Computed values

Sr2Hf3S8 [C2/m] by GGA-PBEsol -> bulk modulus B_0 55 GPa
CaIr2SiGe [I4mm] by PET-OMat-S (machine-learned potential) -> bulk modulus B_0 126 GPa
Fr2ZnF4 [I4/mmm] by PET-MAD-S 1.6 (machine-learned potential) -> bulk modulus B_0 33 GPa
ordered Hf0.5Zr1.5GeN [P3m1] by GGA-PBEsol -> bulk modulus B_0 171 GPa
Mg2ZrCu4Ge [P4/mmm] by SevenNet-0 (machine-learned potential) -> bulk modulus B_0 90 GPa
ScSbSe3 [P21/m] by PET-OMat-S (machine-learned potential) -> bulk modulus B_0 23 GPa
I2BrF [C2/m] by rVV10 -> bulk modulus B_0 13 GPa
CsMg2Cd2As3 [P4mm] by PET-OMat-S (machine-learned potential) -> bulk modulus B_0 26 GPa
ordered InGaTe0.5S2.5 [Cm] by PET-OMAD-S+D3(BJ) (machine-learned potential) -> bulk modulus B_0 44 GPa
TiMoCN [P4mm] by MACE-MPA-0 (machine-learned potential) -> bulk modulus B_0 293 GPa
CaCl2 [Pbcn] by PET-OMAD-S (machine-learned potential) -> bulk modulus B_0 30 GPa
SrIn2P2 [R-3m] by GGA-PBEsol -> bulk modulus B_0 56 GPa